{"formula": "hexagonal Ru (ruthenium metal)", "sg": "#194", "case": "(0001) cleavage with Si replacing Ru atoms at the fracture plane, 3.95 Si per nm² or 1 per 4 primitive cells of the plane, neutral cell, cut between atomic planes 2.13 Å apart", "xc": "PBEsol on rescaled r2SCAN geometries", "remark": "the same calculation in r2SCAN missed its lab check; may be of another magnetic state", "change in relaxed work of separation per Si atom (bulk-to-surface segregation energy, negative if embrittling) [eV]": -1.03, "change in relaxed work of separation ΔW_sep/W_sep,0 relative to the pure crystal [%]": -10.7}